trigonal divanadium nitride (V2N) (P-31m), cadmium interstitial; DFT-r2SCAN; Bader charge of Cd: -0.85 e; magnetic moment of Cd: 0 μB; relaxation volume: 22.9 Å³; shortest Cd-V distance: 2.35 Å
cubic cobalt disilicide (CoSi2) (Fm-3m), vacancy-mediated cadmium diffusion, Si-site substitutional–vacancy pair, vacancy also on the Si site; DFT-r2SCAN (remark: a structure wasn't relaxed in its final electronic state); Bader charge of Cd (at the transition state): 0.14 e; magnetic moment of Cd (at the transition state): 0 μB; relaxation volume (at the transition state): 3.4 Å³; shortest Cd-Co distance (at the transition state): 2.44 Å; shortest Cd-Si distance (at the transition state): 2.44 Å
zinc-blende cadmium telluride (F-43m), bismuth at the cadmium position, charge +1, atom: Cd with 4 Te at 2.82 to 2.88 Å, 4.7 Å from the defect; DFT-r2SCAN; Bader charge of Cd (ground state): 0.59 e; change in the Bader charge of Cd (from the perfect crystal): -0.01 e
orthorhombic titanium disilicide (TiSi2) (Fddd), Cd_i diffusion, a is the shortest and c the longest lattice vector; DFT-r2SCAN; Bader charge of Cd (in the lowest state): -0.15 e; magnetic moment of Cd (in the lowest state): 0 μB; relaxation volume (in the lowest state): 27.9 Å³; shortest Cd-Si distance (in the lowest state): 2.60 Å; shortest Cd-Ti distance (in the lowest state): 2.71 Å